DFT results

HISS gives interstitial O near the interface of SiO2 on 4H-SiC(11-20) (3.5 Å into the amorphous SiO2 from interface 1, bonded to 1 O + 1 Si at charge +1, bonded to 2 Si at charge -2) (remark: one site in one model; a metastable level in HSE06; the defect moves or rebonds away from this site; not converged with the cell's size; its depth differs with its charge; the same calculation in HSE06 missed its lab check) a transition level above valence band of 4H-SiC (-1/-2) of 0.92 eV.